GGA-PBEsol predicts that Li4Cu4PAs3 [Amm2] has a mean atomic volume of 14.6 A^3/atom.
PBE+D3(BJ) gives YTaBr7Cl [P1] (+1.2% biaxial strain in the (100) plane) a maximum first-shell bond length around chlorine of 2.404 Å and a lattice strain perpendicular to the (100) planes of -0.788 %.
GGA-PBEsol predicts that KBiHf2O6 [Amm2] (-1.5% equibiaxial strain in (100)) has an electron effective mass of 1.01 m0.
r²SCAN predicts that B3 MgO has a Poisson's ratio ν_H in the Hill approximation of 0.325, a longitudinal acoustic velocity (polycrystalline average) of 8.365 km/s, a polycrystalline transverse sound velocity of 4.261 km/s and a Debye temperature (elastic) of 623.9 K. When MgO (Fm-3m) is measured, the Poisson's ratio is 0.18 (298 K). When MgO (periclase, Fm-3m) is measured, the Debye temperature is 940 K (approximate value). When MgO (rock salt, Fm-3m) is measured, the longitudinal speed of sound is 9.7 km/s (polycrystal) and the transverse speed of sound is 6.05 km/s (polycrystal).
LAK gives LiYSeTe [P3m1] a directional harmonic mean hole mass ⟨1/m_h*⟩⁻¹ of 0.418 m0.
GGA-PBE predicts that SnSSe [Imma] has a mean atomic volume of 26.3 A^3/atom.
DFT-LDA gives A-type Y2O3 [P-3m1] an electron effective mass of 0.78 m0.
GGA-PBE predicts that ordered Ba0.5Sr0.5MoO3 [P4/mmm] (-3.6% equibiaxial strain in (001)) has a N(E) within ~0.2 eV of E_F of 0.378 states/eV per atom and a mean biaxial stress (tension positive) of -16.31 GPa.
SevenNet-0 (machine-learned potential) predicts that NaGaS2 [P-6m2] (remark: doubtful: it includes the strain energy of another functional's geometry) has a formation energy of -0.18 eV atom⁻¹.
PET-MAD-S 1.6 (machine-learned potential) gives YSc2In3N6 [P3m1] a bulk modulus B of 181 GPa.
GGA-PBEsol predicts that ordered CuInS1.5Se0.5 [C2] (cell parameters taken from Cu2Ga2S3Se) (remark: doubtful: the gap is so narrow that the bands may be inverted) has an electron effective mass of 0.05 m0.
PET-OMAD-S (machine-learned potential) gives Sc2Y2Al3N7 [Cm] (remark: without LO-TO splitting) a top zone-centre optical mode of 731 1/cm.